First-principles data

amorphous InGaZnO4 (cooled at 3 K/ps), O atom (bonded to 2 In and 1 Ga at 1.85 to 2.13 Å), defect-free, quenched sample 8 by LAK on r2SCAN geometries (remark: such values missed their lab check; a learned potential made the glass) → quadrupole coupling C_Q of ¹⁷O 2.86 MHz